{"formula": "γ-Cu5Zn8", "xc": "optB88-vdW//rev-vdW-DF2", "remark": "not checked against measurements", "ΔH_f [eV per atom]": -0.10, "experiment": "formation enthalpy -0.126 eV/atom (298 K)"}